First-principles data

## Pt2Sb3 (space group P63/mmc)
PET-OMAD-S (machine-learned potential) results
remark: without LO-TO splitting
maximum zone-center phonon frequency (no LO-TO splitting): 158 cm-1

## GaBP2 (space group P3m1), +0.8% (0001) biaxial strain
PET-OMat-S (machine-learned potential) results
remark: without LO-TO splitting
maximum zone-center phonon frequency (no LO-TO splitting): 682 cm-1